DFT results

Task: estimate the r2SCAN+U result for Gd4Mo4O11 (space group Pbam).
Answer: density ρ 7.65 g/cc and decomposition energy ΔE_d (compound minus competing phases) 112 meV/atom

Q: What does r2SCAN give for Ca2Rh2Sb (space group C2/c)?
A: The density ρ is 6.18 g/cc, the decomposition energy ΔE_d (compound minus competing phases) is 48 meV/atom, the E_coh is 4.28 eV/atom and the N(E_F) is 0.25 per eV per atom.

Q: What does r2SCAN+rVV10 give for Ba4TiSb4 (space group P-43n)?
A: The density ρ is 4.98 g/cc, the decomposition energy ΔE_d (compound minus competing phases) is 0 meV/atom and the E_coh is 3.95 eV/atom.

Task: estimate the r2SCANh result for Ba7MgSn12O32 (space group Cm) (no spin).
Answer: density ρ 5.79 g/cc

Q: What does r2SCAN give for SrTi7Co16Ge8 (space group Fm-3m)?
A: The density ρ is 7.99 g/cc, the decomposition energy ΔE_d (compound minus competing phases) is 120 meV/atom, the E_coh is 4.78 eV/atom and the N(E_F) is 0.23 per eV per atom.

Experiment gives MgSb2O4 (P42/mbc) a density of 5.09 g/cm³.
Q: What does r2SCAN give for schafarzikite-type MgSb2O4?
A: The density ρ is 5.12 g/cc, the decomposition energy ΔE_d (compound minus competing phases) is -54 meV/atom and the E_coh is 4.48 eV/atom.

Task: estimate the r2SCAN result for Pb2Pa2O7 (space group P1).
Answer: density ρ 8.55 g/cc, decomposition energy ΔE_d (compound minus competing phases) 60 meV/atom and E_coh 6.33 eV/atom

When ScSi (Cmcm) is measured, the density is 3.363 g/cm³ (X-ray).
Task: estimate the r2SCAN result for CrB-type ScSi (space group Cmcm) (non-spin-polarized).
Answer: density ρ 3.35 g/cc, E_coh 5.22 eV/atom and N(E_F) 0.486 per eV per atom

Task: estimate the r2SCAN result for Co12Si18C (space group P31m) (non-spin-polarized).
Answer: density ρ 5.37 g/cc, E_coh 5.00 eV/atom and N(E_F) 0.469 per eV per atom

Task: estimate the r2SCAN result for stannite Cu2BeSnS4.
Answer: density ρ 4.34 g/cc, decomposition energy ΔE_d (compound minus competing phases) 26 meV/atom and E_coh 3.93 eV/atom

Task: estimate the r2SCAN+rVV10 result for chalcopyrite BeSnP2.
Answer: density ρ 4.00 g/cc, decomposition energy ΔE_d (compound minus competing phases) 0 meV/atom and E_coh 3.91 eV/atom

Task: estimate the r2SCAN result for Mg5Au3 (space group I4/mcm).
Answer: density ρ 7.90 g/cc, decomposition energy ΔE_d (compound minus competing phases) -6 meV/atom, E_coh 2.90 eV/atom and N(E_F) 0.18 per eV per atom